Crystal & Space group & Case & Theory & Remark & Result \\
\hline
initially clean Cu$_2$O(111) with 2.4 adsorbed HCl molecules per nm² & - & simulation cell with a 1.24 nm² cross-section parallel to the surface & r2SCAN+rVV10 & a rebuilt layer, which a real surface needn't reach & mean Bader charge before modification of surface Cu bonded to 1 Cl of the added atoms 0.32 e; ⟨q$_{Bader}$⟩ after modification, surface Cu coordinated by 1 added Cl 0.51 e; mean length of the intact back bonds to Cu, O before the modification (surface Cu bonded to 1 Cl of the added atoms) 2.319 Å; mean length of the intact back bonds to Cu, O after the modification (surface Cu bonded to 1 Cl of the added atoms) 2.515 Å \\
Sn-substituted Pca2₁ ZrO$_2$, 6.25% of cation sites & - & Zr$_{30}$Sn$_2$O$_{64}$ SQS (one configuration), (111) film strained biaxially by 0%, collective polarization reversal with role reversal of polar and spacer layers & r2SCAN+rVV10 & not checked against measurements & switching barrier E$_b$ 39.1 meV per formula unit; E$_{reversed}$ − E$_{initial}$ (dopants fixed in place) 0.0 meV per formula unit; switched charge density along c divided by two (P$_s$) 51.7 μC/cm²; out-of-plane P$_s$ 30.2 μC/cm² \\
α-cristobalite SiO$_2$ (101) with silanol number α$_{OH}$ = 4.9 nm⁻² (single silanols) & - & O atom (in C2H6OSSb; bonded to C and Sb; accepting an H bond from O) of the adsorbed product of the step O-Sb(OEt)2* + H2S → O-Sb(OEt)(SH)* + EtOH (earlier: Sb(OEt)3 binds at O-H and loses OEt as EtOH), areal coverage of 0.61 per square nanometer & HSE06 ΔSCF on r2SCAN+rVV10 geometries & its lab check passed, but had no case like this; the product may have lower forms; less sure, as electrons probably drifted into a level that the hole pulls down & binding energy E$_b$ of the oxygen 1s level with respect to the vacuum level of the surface without adsorbates (calibrated to one measured line) 537.25 eV; ΔBE(O 1s) vs. the substrate peak -0.70 eV \\
gas-phase ligand-exchange reaction HfF$_4$ + BBr$_3$ → HfBrF$_3$ + BBr$_2$F & - & - & PW6B95-D3(BJ)//ωB97X-D3(BJ) & not checked against measurements & ΔH$_{rxn}$ at 298 K -47.8 kJ mol⁻¹ \\
cubic ordered In$_{0.25}$Al$_{0.75}$P & P-43m, #215 & W$_\text{Al}$, ordered alloy & r2SCAN with HSE06 band edges & spin-orbit coupling matters here, and is left out; less sure for a partly filled d or f shell; the host's gap may be too narrow & (+2/+1) thermodynamic transition level above the valence band edge 0.33 eV; (+2/+1) thermodynamic transition level below the conduction band edge 2.08 eV; (+1/0) thermodynamic transition level above the valence band edge 1.57 eV; donor ionization energy (+1/0) 0.83 eV; acceptor ionization energy (0/−1) 2.13 eV; (0/−1) thermodynamic transition level below the conduction band edge 0.27 eV \\
hydroxylated α-Al$_2$O$_3$(0001), with 15.3 bridging OH per nm² & - & reaction O-H* + Si(NMe2)4 → O-Si(NMe2)3* + HNMe2 (first ligand exchange), calculated in a cell of 1.37 square nanometers & r2SCAN+rVV10 & charges from the smooth valence density & transition-state Bader charge of the reacting oxygen atom -1.58 e; transition-state Bader charge of the reacting hydrogen atom 0.57 e; transition-state Bader charge of the reacting silicon atom 3.04 e; transition-state Bader charge of the reacting nitrogen atom -1.40 e \\
monoclinic (P21/c) Hf0.75Zr0.25O2 with Y on 12.5% of the cation sites and compensating vacancies on 3.12% of the O sites & - & stress-free, one quasi-random Hf21Zr7Y4O62 cell & r2SCAN+rVV10 & - & lattice parameter β of the monoclinic cell 98.9 deg; volume per cation site 35.13 Å^3 \\
SiH3 adsorbed on Mo(321) precovered with 3.0 (CH3)3CN per nm² & - & 1.67 nm² cell & r2SCAN+rVV10//rev-vdW-DF2 & the same calculation in rev-vdW-DF2 missed its lab check on clean surfaces; the layer has a lower arrangement that the search missed; the search may have missed a lower arrangement of the layer & formation energy w.r.t. SiH$_4$(g) + H$_2$(g) -2.88 eV \\
amorphous InGaZnO_x (In/Ga/Zn molar ratio 2/3/1) & - & O atom (neighbours Zn at 1.91 Å (which has 3 O), In at 2.09 Å (5 O), In at 2.10 Å (6 O); 3.07 Å from the defect) at an O vacancy with one H 3.0 Å away (charge -1; as H on metal; the missing O was bonded to 2 Ga and 1 Zn; the metals nearest to the vacant site are Zn at 1.8 Å, In at 2.0 Å, In at 2.5 Å, Ga at 3.3 Å and Ga at 3.5 Å) & HSE06 on r2SCAN geometries & such values missed their lab check; a learned potential made the glass; metals trap two of the electrons, and in HSE06 such forms are almost never as stable as charge +1; includes a lasting rearrangement of the glass & ¹⁷O NMR quadrupolar coupling parameter C_Q 4.75 MHz; η (EFG) 0.65 \\
amorphous In-Zn-O with In:Zn = 2:1 & - & O atom (bonded to 3 In and 1 Zn; 3.20 Å from the defect) at an O vacancy holding two H (charge 0; as two H on metals; the missing O was bonded to 4 In; nearest metals In at 1.9 Å, In at 2.1 Å, In at 2.4 Å, In at 2.6 Å and In at 3.4 Å) & r2SCAN & not checked against measurements; a learned potential made the glass; with the core hole its sign may differ & initial-state chemical shift of the O 1s binding energy from its mean in the defect-free film -0.10 eV; initial-state contribution to the O 1s binding energy shift, referenced to the same atom with no defect present -0.07 eV \\
reaction IrCp(CO)2* + H* → Ir(CO)2* + CpH* on Ir(100) & - & - & r2SCAN+rVV10//rev-vdW-DF2 & this method puts whole depositions too far uphill; an adsorbate's ring lies on the surface, and has nearly left its metal & reaction energy E$_{rxn}$, non-interacting separate adsorbates 0.18 eV \\
tetragonal P42/nmc ZrO$_2$ co-doped with La on 6.25% of cation sites and H on 3.12% of anion sites & - & zero external stress, random alloy modelled by one Zr$_{30}$La$_2$O$_{62}$H$_2$ SQS & HSE06 on r2SCAN+rVV10 geometries & not checked against measurements & calculated band gap E$_g$ (counting any defect levels) 5.25 eV \\
the aqueous cleavage of the Si-Ge bond of SiH2(OH)-GeH3 (a cluster model of SiGe) by water (helped by H3PO4) & - & 3 further explicit waters, etchant at 1 mol/L, an alternative to the lowest path found, associative path & PBE0-D3(BJ)/SMD//B3LYP-D4 & this method missed its lab check; ωB97M-V's barriers for Ge and SiGe are far above those from measured etch rates & free energy of activation ΔG$_{act}$ (25 °C, max. rise from reactants or any prior minimum) 101.0 kJ mol⁻¹ \\
amorphous InGaZnO_x (In/Ga/Zn molar ratio 5/1/6) & - & O atom (neighbours Ga at 1.88 Å (which has 4 O), Ga at 1.88 Å (4 O), In at 2.37 Å (5 O), In at 2.48 Å (6 O); 2.46 Å from the defect) at interstitial H (charge -1; as H on metal; nearest metals In at 1.8 Å, Ga at 2.2 Å, Zn at 2.6 Å, Zn at 2.7 Å and Ga at 2.9 Å) & LAK on r2SCAN geometries & such values missed their lab check; a learned potential made the glass; usually not the lowest form at this charge & ¹⁷O NMR quadrupolar coupling parameter C_Q -3.14 MHz; η (EFG) 0.89 \\
amorphous Ga-Zn-O with Ga:Zn = 1:2 & - & O atom (bonded to 3 Ga; 3.48 Å from the defect) at interstitial H (charge -1; as a hydroxyl; nearest metals Zn at 2.4 Å, Zn at 2.4 Å, Zn at 2.4 Å, Zn at 2.7 Å and Ga at 2.9 Å) & r2SCAN & not checked against measurements; a learned potential made the glass; it may ionize in a larger cell; metals trap two of the electrons, and in HSE06 such forms are almost never as stable as charge +1; includes a lasting rearrangement of the glass; without the cell's charged background, about 0.2 eV higher per unit of positive charge; with the core hole its sign may differ & initial-state chemical shift of the O 1s binding energy from its mean in the defect-free film -0.13 eV; initial-state contribution to the O 1s binding energy shift, referenced to the same atom with no defect present 0.06 eV \\
monoclinic InGaZnO$_4$ & P2/m, #10 & Al$_\text{Ga}$–V$_\text{Zn}$ complex, ordered cations, spin moment of 1 μB in the +1 charge state and 0 μB in the 0 charge state & r2SCAN & one charge is never the lowest (negative U); the spin is unsure; from an extrapolated curve; such values missed their lab check & lattice relaxation energy in charge state +1, starting from the relaxed structure of charge state 0 0.70 eV; Huang–Rhys factor S for relaxation in charge state +1 from the geometry of charge state 0 23 \\